DFT results

Formula & Symmetry & Case & Functional & Electron-phonon resistivity at 300 K [μΩ-cm] \\
\hline
TaVC & P2$_1$/m & in the unit cell of TiTaC & r²SCAN & 35 \\
Ni$_2$ZrSb & P6$_3$/mmc & - & r²SCAN & 60 \\
B$_3$N$_2$As & P3m1 & pressurized to 4 GPa & PBEsol & 16 \\
Ga$_2$CuTi & P4/mmm & - & r²SCAN & 13 \\
NbVB2 & Pmc21 & - & PBEsol & 14 \\
HfNiP & P63/mmc & - & PBEsol & 36 \\
HfTa2NbC4 & Pmm2 & on the lattice of HfTa2VC4 & PBEsol & 16 \\
CaCu2Sn & R-3m & on the lattice of CaPd2Sn & r²SCAN & 21 \\
Pt$_2$Nb & Immm & - & PBEsol & 11 \\
ordered W$_{0.4}$Mo$_{0.6}$C & P$\bar{6}$m2 & - & r²SCAN & 10 \\
LaB2C2 & P4/mbm & - & r²SCAN & 14 \\
MoW$_2$Ta$_2$ & I4mm & - & r²SCAN & 5 \\